## diamond cubic Si, substitutional N next to substitutional Sn, charge 0, spin 1/2, about C3v symmetry, nucleus: Si with 4 Si at 2.35 to 2.36 Å, 7.78 Å from the atom with the most spin, mean of 3 alike
HSE06 hybrid DFT results
remark: the isotropic part lacks core polarization
²⁹Si A-tensor principal component of least magnitude: -6.35 MHz
²⁹Si A-tensor principal component of second-largest magnitude: -6.75 MHz
silicon-29 hyperfine interaction along the principal axis of strongest coupling: -8.35 MHz

## 4H-SiC, interstitial Ni, 4H polytype, charge +2, spin 1, about C3v symmetry, nucleus: Si with 4 C at 1.87 to 1.91 Å, 3.97 Å from the atom with the most spin, mean of 3 alike
HSE06 hybrid DFT results
remark: the isotropic part lacks core polarization
²⁹Si A-tensor principal component of least magnitude: -10.8 MHz
²⁹Si A-tensor principal component of second-largest magnitude: -10.8 MHz
silicon-29 hyperfine interaction along the principal axis of strongest coupling: -19.2 MHz